Formula, Space group, Functional, Remark, Result, measured
SnCuAc2O6, P21/c, r²SCAN+rVV10, -, largest atomic moment 0.52 μB; magnetisation 0.00 T; lead of parallel spins over the best other order -101 meV per magnetic atom, -
MoCrO4, Pm, r²SCAN+U, the magnetic order is undecided, largest atomic moment 2.43 μB; magnetisation 0.69 T; lead of parallel spins over the best other order 1 meV per magnetic atom, -
ThNTe, P4/nmm, r²SCAN+rVV10, -, largest atomic moment 0.37 μB; magnetisation 0.00 T; size of the spin polarisation at Fermi level 0.0 %; lead of parallel spins over the best other order -9.2 meV per magnetic atom, -
MoF3, R32, r²SCAN+U, -, largest atomic moment 1.74 μB; magnetisation 0.00 T; lead of parallel spins over the best other order -30 meV per magnetic atom, "MoF3 (rhombohedral VF3 type, R-3c): ordered moment 3 μB (for Mo, approximate, neutron diffraction)"
MoCrF6, R-3, r²SCAN+U, -, largest atomic moment 2.38 μB; magnetisation 0.00 T; lead of parallel spins over the best other order -7.8 meV per magnetic atom, -
Co3Cu3O8, C2221, DFT-r2SCAN, -, largest atomic moment 2.56 μB; magnetisation 0.00 T, -
CrSrTeF, P4/nmm, DFT-r2SCAN, -, largest atomic moment 3.87 μB; magnetisation 0.00 T; lead of parallel spins over the best other order -428 meV per magnetic atom, -
Cr4Al2Cs3F21, Cmcm, r²SCAN+rVV10, -, largest atomic moment 2.36 μB; magnetisation 0.00 T; lead of parallel spins over the best other order -18 meV per magnetic atom, -